Computed values

r2SCAN gives Cu11As in P4/mmm a bulk modulus B of 152 GPa.
r2SCAN predicts that KTlLa$_{4}$O$_{4}$Te$_{3}$ in No. 65 has a formation energy with respect to competing phases of 34 meV per atom.
r2SCANh predicts that Cs$_{7}$CaTe$_{5}$F$_{23}$ in No. 2 has a total magnetic moment per atom of 0.00 Bohr magnetons per atom.
r2SCAN gives delafossite CuScO2 in R-3m a total magnetic moment per atom of 0.00 Bohr magnetons per atom.
r2SCAN+rVV10 gives GdBi$_{17}$As$_{6}$Te$_{18}$ in No. 1 a shear elastic modulus of 17 GPa and an elastic modulus of 42 GPa.
HSE06 gives KLaSiO4 in Pnma a total magnetic moment per atom of 0.00 Bohr magnetons per atom.
r2SCAN predicts that manganese mononitride (110) in No. 216 has an E$_{vac}$ − E$_{F}$ of 4.51 eV.
r2SCAN+rVV10 predicts that Ti$_{6}$S$_{7}$ in No. 44 has a ΔE$_{f}$ of -1.58 eV per atom.
r2SCAN+U predicts that a neutral Ni vacancy in Ni19FeO20 in C2/m (Ni-rich) has an E$_{f}$ of 0.65 eV.
r2SCAN gives ScCoRhGa (210) in No. 216 an E$_{surf}$ of 1.94 J m⁻².
HSE06+D3 predicts that Cs$_{4}$Na$_{3}$CaAsTe$_{3}$ in No. 12 has a computed band gap of 2.31 eV.
HSE06 gives SnSb2Te in R3m a computed band gap of 0.00 eV.
r2SCAN+rVV10 predicts that Sb$_{3}$AsS$_{6}$ in No. 26 has a shear elastic modulus of 17 GPa and an elastic modulus of 41 GPa.
r2SCAN predicts that PbSn3O8 in Cmmm (remark: no self-trapped carrier was found) has a self-trapping energy E$_{ST}$ for electrons of 0.00 eV.
r2SCAN, with faces that a learned potential relaxed and DFT didn't gives YHg$_{2}$ in No. 191 (face: (0 0 1)) a nanoparticle formation energy ΔE$_{f}$ at a size of 5 nm, using slab models relaxed only with a machine-learned interatomic potential of -0.272 eV per atom.
r2SCAN predicts that Ba$_{8}$SnO$_{6}$ (100) in No. 139 has a r²SCAN adsorption energy E$_{ads}$ of molecularly adsorbed CH$_{4}$ of -0.17 eV.
r2SCAN+rVV10 predicts that Ca3GeSe2S2 in R-3m has a calculated density of 3.66 g/cm3, a formation energy with respect to competing phases of 56 meV per atom and an energy of cohesion of 4.61 eV per atom.
r2SCAN+rVV10 predicts that CsPrF4 in R-3m has a shear elastic modulus of 24 GPa and an elastic modulus of 62 GPa.
r2SCAN gives the (001) face of LaO(O$_{2}$) in No. 115 a valence band maximum below the vacuum level of 5.37 eV.
r2SCAN gives Li$_{2}$HgZn$_{2}$SnS$_{6}$ in No. 81 a calculated density of 4.18 g/cm3, a formation energy with respect to competing phases of 31 meV per atom and an energy of cohesion of 3.17 eV per atom.
r2SCAN+rVV10 gives Na$_{2}$SrTeI$_{2}$ in No. 129 a V/N of 34.7 Å³ per atom.
r2SCAN predicts that MgAs$_{2}$N$_{4}$ in No. 148 has a ΔE$_{f}$ of -0.02 eV per atom.
r2SCAN predicts that Pt$_{2}$Al$_{2}$Si in No. 164 has a ΔE$_{f}$ of -0.81 eV per atom.
r2SCAN predicts that CsSc2ZrAsTe3 in R3m has a calculated density of 5.61 g/cm3, a formation energy with respect to competing phases of 119 meV per atom, an energy of cohesion of 4.33 eV per atom and an electronic density of states at the Fermi level N(E$_{F}$) of 0.49 per eV per atom.